Compound  Space group  Case  Method  Result  experiment
rhombohedral perovskite AlBiO3  -  -  MACE-MPA-0 (machine-learned potential)  elastic constant C44 43.90 GPa; Poisson's ratio (Hill average) 0.291; longitudinal speed of sound in a polycrystal 4.899 km/s; transverse speed of sound in a polycrystal 2.657 km/s; elastic Debye temperature 389.8 K  -
YLuAsSb  No. 160  constrained to the LaYAsSb lattice  MACE-MPA-0 (machine-learned potential)  elastic constant C44 35.40 GPa; Poisson's ratio (Hill average) 0.193; longitudinal speed of sound in a polycrystal 3.608 km/s; transverse speed of sound in a polycrystal 2.225 km/s; elastic Debye temperature 235.7 K  -
Sc4ZrCd5  P4/mmm  -  PET-OMAD-S (machine-learned potential)  elastic constant C44 57.76 GPa; Poisson's ratio (Hill average) 0.331; longitudinal speed of sound in a polycrystal 4.141 km/s; transverse speed of sound in a polycrystal 2.084 km/s; elastic Debye temperature 252.0 K  -
Al5N4P  No. 119  -  MACE-MPA-0 (machine-learned potential)  elastic constant C44 111.2 GPa; Poisson's ratio (Hill average) 0.288; Vickers hardness (empirical estimate) 12.21 GPa; longitudinal speed of sound in a polycrystal 9.525 km/s; transverse speed of sound in a polycrystal 5.201 km/s; elastic Debye temperature 747.6 K  -
Zr3C  P6322  -  SevenNet-0 (machine-learned potential)  elastic constant C44 44.03 GPa; Poisson's ratio (Hill average) 0.349; longitudinal speed of sound in a polycrystal 5.039 km/s; transverse speed of sound in a polycrystal 2.426 km/s; elastic Debye temperature 303.3 K  -
RuGe2  I4/mcm  -  PET-MAD-S 1.6 (machine-learned potential)  elastic constant C44 68.14 GPa; highest zone-centre vibration of the computed cell 263.7 cm⁻¹; Poisson's ratio (Hill average) 0.295; longitudinal speed of sound in a polycrystal 4.954 km/s; transverse speed of sound in a polycrystal 2.674 km/s; elastic Debye temperature 356.7 K  -
In2Zr5C3  No. 166  -  PET-OMAD-S (machine-learned potential)  elastic constant C44 76.50 GPa; Poisson's ratio (Hill average) 0.222; longitudinal speed of sound in a polycrystal 5.741 km/s; transverse speed of sound in a polycrystal 3.431 km/s; elastic Debye temperature 440.5 K  -
mercury sulfide  No. 160  constrained to the CdS lattice  Stillinger-Weber (force field)  elastic constant C44 21.93 GPa; Poisson's ratio (Hill average) 0.347; longitudinal speed of sound in a polycrystal 3.650 km/s; transverse speed of sound in a polycrystal 1.767 km/s; elastic Debye temperature 202.6 K  unstrained HgS (cinnabar, P3121): longitudinal speed of sound 2.4 km/s, transverse speed of sound 1.27 km/s; unstrained HgS (phase not stated): Debye temperature 152 K (calorimetric, extrapolated to 0 K)
CrCoRbF6  No. 149  -  PET-OMat-S (machine-learned potential)  elastic constant C44 13.34 GPa; Poisson's ratio (Hill average) 0.311; longitudinal speed of sound in a polycrystal 4.060 km/s; transverse speed of sound in a polycrystal 2.128 km/s; elastic Debye temperature 274.7 K  -
NiIrMnTi  No. 131  constrained to the TiMnIrRu lattice  DFT-PBEsol  elastic constant C44 102.6 GPa; largest spin moment on one atom 3.473 μB  -
RuFe2ZnC  P4/mmm  -  MACE-MPA-0 (machine-learned potential)  elastic constant C44 70.87 GPa; Poisson's ratio (Hill average) 0.286; longitudinal speed of sound in a polycrystal 6.169 km/s; transverse speed of sound in a polycrystal 3.375 km/s; elastic Debye temperature 493.6 K  -
Al4CuPd3La2  No. 115  -  PET-OMAD-S (machine-learned potential)  elastic constant C44 16.56 GPa; Poisson's ratio (Hill average) 0.460; longitudinal speed of sound in a polycrystal 3.955 km/s; transverse speed of sound in a polycrystal 1.082 km/s; elastic Debye temperature 137.6 K  -
Cs2GeCl2At2  I4/mmm  -  PET-MAD-S 1.6 (machine-learned potential)  elastic constant C44 2.00 GPa; Poisson's ratio (Hill average) 0.318  -
K4Na2PBi  No. 187  -  DFT-PBEsol  elastic constant C44 8.39 GPa; Poisson's ratio (Hill average) 0.255; longitudinal speed of sound in a polycrystal 3.253 km/s; transverse speed of sound in a polycrystal 1.866 km/s; elastic Debye temperature 190.2 K  -
CuCo  No. 164  -  DFT-r2SCAN  elastic constant C44 10.13 GPa; largest spin moment on one atom 2.015 μB  -
PdAg3Co12  No. 187  -  EAM (force field)  elastic constant C44 49.17 GPa; Poisson's ratio (Hill average) 0.353; longitudinal speed of sound in a polycrystal 4.984 km/s; transverse speed of sound in a polycrystal 2.378 km/s; elastic Debye temperature 341.9 K  -
SnAg2Cl6  No. 148  -  PET-MAD-S 1.6+D3(BJ) (machine-learned potential)  elastic constant C44 7.81 GPa; Poisson's ratio (Hill average) 0.297; longitudinal speed of sound in a polycrystal 2.793 km/s; transverse speed of sound in a polycrystal 1.502 km/s; elastic Debye temperature 172.4 K  -
Li2Lu2Pd2SnSi  R3m  on the lattice of Li2Lu2Pd2SiGe  PET-OMat-S (machine-learned potential)  elastic constant C44 44.12 GPa; Poisson's ratio (Hill average) 0.305; longitudinal speed of sound in a polycrystal 4.554 km/s; transverse speed of sound in a polycrystal 2.414 km/s; elastic Debye temperature 316.3 K  -
In3CuSc2  No. 156  -  PET-OMAD-S (machine-learned potential)  elastic constant C44 49.45 GPa; Poisson's ratio (Hill average) 0.277; longitudinal speed of sound in a polycrystal 4.334 km/s; transverse speed of sound in a polycrystal 2.406 km/s; elastic Debye temperature 290.9 K  -
PtCo2TiSi5  No. 156  -  PET-OMat-S (machine-learned potential)  elastic constant C44 63.60 GPa; Poisson's ratio (Hill average) 0.348; longitudinal speed of sound in a polycrystal 6.052 km/s; transverse speed of sound in a polycrystal 2.922 km/s; elastic Debye temperature 402.2 K  -
BaLa5Te8  I-4  -  SevenNet-0 (machine-learned potential)  elastic constant C44 13.48 GPa; Poisson's ratio (Hill average) 0.328; longitudinal speed of sound in a polycrystal 3.168 km/s; transverse speed of sound in a polycrystal 1.602 km/s; elastic Debye temperature 165.5 K  -
BiSnRb  No. 186  -  DFT-r2SCAN  elastic constant C44 13.36 GPa; Poisson's ratio (Hill average) 0.257; longitudinal speed of sound in a polycrystal 2.618 km/s; transverse speed of sound in a polycrystal 1.497 km/s; elastic Debye temperature 143.4 K  -
Cu5Pd4  No. 139  -  MACE-MPA-0 (machine-learned potential)  elastic constant C44 85.00 GPa; Poisson's ratio (Hill average) 0.350; longitudinal speed of sound in a polycrystal 4.561 km/s; transverse speed of sound in a polycrystal 2.192 km/s; elastic Debye temperature 306.9 K  -
Mo4V5  No. 164  constrained to the Nb5Mo4 lattice  PET-OMat-S (machine-learned potential)  elastic constant C44 41.81 GPa; Poisson's ratio (Hill average) 0.381; longitudinal speed of sound in a polycrystal 4.218 km/s; transverse speed of sound in a polycrystal 1.853 km/s; elastic Debye temperature 241.9 K  -